DFT results

Calculations on FeLaO₆Sb₂ (space group No. 146) with revPBE yield a largest spin moment on one atom of 3.910 μB.